{"formula": "ilmenite-type TiNiO3", "case": "N on the O site, 1 of 24 replaced", "xc": "PBEsol", "remark": "not the ground state", "substitution energy [eV]": 3.7}
{"formula": "Ru2MgGe2", "sg": "I4/mmm", "case": "Mn on the Ru site, 1 of 10 replaced", "xc": "HSE06", "remark": "doubtful: it includes the strain energy of another functional's geometry", "substitution energy [eV]": 1.0}
{"formula": "Mo3Te4", "sg": "R-3", "case": "N substituting for Te (3-fold site), 1 in 16", "xc": "HSE06", "remark": "doubtful: it includes the strain energy of another functional's geometry", "substitution energy [eV]": 1.1}
{"formula": "ZrGa2-type Al2Ti", "case": "Cd on the Al site (site 1 of 3), 1 of 24 replaced", "xc": "PET-MAD-S 1.6 (machine-learned potential)", "substitution energy [eV]": 1.0}
{"formula": "Si8CGe7", "sg": "Pmm2", "case": "Bi on the Si site (site 4 of 6), 1 of 16 replaced", "xc": "r2SCAN+rVV10", "substitution energy [eV]": 1.7}
{"formula": "Ti2CaO4", "sg": "Cmcm", "case": "Mg on the Ca site, 1 of 6 replaced", "xc": "MS-B86bl", "remark": "doubtful: it includes the strain energy of another functional's geometry", "substitution energy [eV]": 1.3}
{"formula": "Ga7P2As5", "sg": "I-4m2", "case": "Te on the As site (site 3 of 3), 1 of 10 replaced", "xc": "r2SCAN", "remark": "doubtful", "substitution energy [eV]": 1.5}
{"formula": "chalcopyrite ZnSiP2", "sg": "I-42d", "case": "Bi on the Si site, 1 of 8 replaced", "xc": "TM", "remark": "doubtful: it includes the strain energy of another functional's geometry", "substitution energy [eV]": 2.5}